Formula  Case  Functional  Remark  Result
a-SiO2 with a surface OH coverage of 4.1 per nm²  reaction Ru(acac)2(CO)2 → Ru(acac)2(CO)* + CO (Ru(acac)2(CO)2 = bis(acetylacetonato)dicarbonylruthenium) at a full inhibitor layer of bis(dimethylamino)dimethylsilane (bound by SiMe2(NMe2)2 + H* → SiC4H12N* + C2H7N; 2.1 per nm²), less one molecule per cell,, 1.45 nm² periodic slab, gas held at 10 Pa  transition-state theory on ωB97M-V//r²SCAN+rVV10  not checked against measurements; an unconfirmed saddle; one patch of a glass that a learned potential made; the reference layer relaxed to a lower form; the slab has a lower form; with estimated vibrations  log10 k_fwd (k_fwd in s⁻¹, adsorbed reactant) at 250 °C -8.0
a-InGaZnO4 model prepared by cooling at 3 K/ps  Zn atom (bonded to 4 O at 1.90 to 2.05 Å), non-defective cell, melt-quench realization 1  HSE06 on r²SCAN geometries  such values missed their lab check; a learned potential made the glass  electric quadrupole interaction constant C_Q(⁶⁷Zn) 27.8 MHz